Calculated properties

* O$_{12}$Pa$_{3}$Rb$_{2}$U [R$\bar{3}$m, #166]: r²SCAN calculated band gap E$_{g}$ 0.0 eV
* Cu$_{2}$La$_{3}$LuO$_{8}$ [P4mm, #99]: HSE06 calculated band gap E$_{g}$ 2.1 eV
* Ni$_{3}$O$_{8}$Te [P2, #3]: HSE06 calculated band gap E$_{g}$ 0.4 eV
* ClO$_{8}$P$_{2}$Pu [C2/m, #12]: HSE06 calculated band gap E$_{g}$ 0.8 eV
* C13H11Br2NO [P-1]: HSE06 calculated band gap E$_{g}$ 2.5 eV
* Fr2Ni3Se4 [Fmmm]: HSE06 calculated band gap E$_{g}$ 2.0 eV
* AsO$_{5}$PbSc [C2/c, #15]: HSE06 calculated band gap E$_{g}$ 4.6 eV
* Cl$_{6}$HfLi$_{2}$ [P$\bar{3}$1c, #163]: r2SCAN+rVV10 calculated band gap E$_{g}$ 4.5 eV
* SrMn2O6 [P-31m]: r2SCAN+U calculated band gap E$_{g}$ 0.0 eV
* Al$_{2}$O$_{4}$Pb [Ama2, #40]: HSE06 calculated band gap E$_{g}$ 5.3 eV
* Br$_{6}$CdInRb [P312, #149]: r2SCAN+rVV10 calculated band gap E$_{g}$ 3.2 eV
* Br$_{4}$CdTl$_{2}$ [Pbam, #55]: r2SCAN+rVV10 calculated band gap E$_{g}$ 3.0 eV